First-principles data

Calculations on the reaction SiBr2I2* → SiBr2I* + I* on Si-terminated tetragonal MoSi2(112) with rev-vdW-DF2 yield a Si-I distance in the transition state (breaking bond) of 4.83 Å, a magnitude of the transition state's imaginary frequency (rigid slab) of 21 cm-1, a net Bader charge on the adsorbate in the transition state of -0.89 e and a zero-point correction to the forward barrier of 0.00 eV. Calculations on I loss from SiI3N(C(CH3)(NCH3))(CH3)* to give SiI2N(C(CH3)(NCH3))(CH3)* + I* on the Co/Si-terminated (100) facet of CoSi with rev-vdW-DF2 (remark: the saddle is mainly another motion than the bond's breaking) yield a Si-I distance in the transition state (breaking bond) of 2.55 Å, a magnitude of the transition state's imaginary frequency (rigid slab) of 32 cm-1, a net Bader charge on the adsorbate in the transition state of -0.15 e and a zero-point correction to the forward barrier of 0.00 eV. With rev-vdW-DF2, we obtain for the cyclo[C(CH2CH3)(SiI3)CHCHCHCH](a) → cyclo[C(CH2CH3)(SiI2)CHCHCHCH](a) + I(a) step on a CoSi2(111) slab with Si termination a Si-I distance in the transition state (breaking bond) of 2.95 Å, a magnitude of the transition state's imaginary frequency (rigid slab) of 32 cm-1, a net Bader charge on the adsorbate in the transition state of -0.14 e and a zero-point correction to the forward barrier of -0.03 eV. With rev-vdW-DF2, we obtain for the reaction SiI2OC(CH3)(CHC(CH3)(O))* → SiIOC(CH3)(CHC(CH3)(O))* + I* on Ru/Si-terminated CsCl-type RuSi(110) a Si-I distance in the transition state (breaking bond) of 3.56 Å, a magnitude of the transition state's imaginary frequency (rigid slab) of 37 cm-1, a net Bader charge on the adsorbate in the transition state of -0.90 e and a zero-point correction to the forward barrier of -0.01 eV. Calculations on surface decomposition of SiFI3* to SiFI2* + I* on the Si termination of TiSi2(111) in the C54 phase with rev-vdW-DF2 yield a Si-I distance in the transition state (breaking bond) of 2.64 Å, a magnitude of the transition state's imaginary frequency (rigid slab) of 50 cm-1, a net Bader charge on the adsorbate in the transition state of -0.21 e and a zero-point correction to the forward barrier of -0.01 eV. Calculations on SiI2CH3(a) → SiICH3(a) + I(a) on the Si-terminated (10-12) face of NbSi2 with rev-vdW-DF2 yield a Si-I distance in the transition state (breaking bond) of 3.29 Å, a magnitude of the transition state's imaginary frequency (rigid slab) of 68 cm-1, a net Bader charge on the adsorbate in the transition state of -0.43 e and a zero-point correction to the forward barrier of -0.01 eV.